When the nearest metal to an H on metal at an O vacancy holding one H (charge -1; with two electrons trapped on metals) in amorphous InGaZnO4 of low density (4.75 g/cm³) is calculated with HSE06 ΔSCF on r²SCAN geometries (remark: not checked against measurements; a learned potential made the glass; most sites may ionize in a larger cell; some sites include a lasting rearrangement of the glass; most sites are probably less stable than at charge +1), the scatter (1σ) of the core-level Ga 2p binding-energy shift (over 17 sites where that is Ga) is 0.29 eV.